Calculated properties

At the r2SCAN with a full core hole level, an O atom (neighbours Ga at 1.91 Å (which has 4 O), In at 2.05 Å (5 O), In at 2.25 Å (5 O), In at 2.65 Å (6 O)) in low-density non-crystalline InGaZnO₄ (mass density 4.75 g/cm³) (pristine, quenched model 2, 1 eV broadening, energies calibrated against the measured ZnO peak) (remark: not checked against measurements; a learned potential made the glass) shows an O K-edge XAS peak cross-section (1st of 2 peaks) of 0.89 Mb and an O K-edge XAS intensity at the top of peak 2 of 2 (as a cross section) of 0.78 Mb.
At the r2SCAN with half a core hole level, an O atom (neighbours In at 2.16 Å (which has 6 O), In at 2.16 Å (6 O), In at 2.18 Å (5 O), In at 2.32 Å (6 O)) in amorphous oxide of In and Zn in the atomic ratio 1:3 (pristine, quenched model 1, 1 eV broadening, energies calibrated against the measured ZnO peak) (remark: not checked against measurements; a learned potential made the glass) shows an O K-edge XAS peak cross-section (1st of 2 peaks) of 1.11 Mb and an O K-edge XAS intensity at the top of peak 2 of 2 (as a cross section) of 0.93 Mb.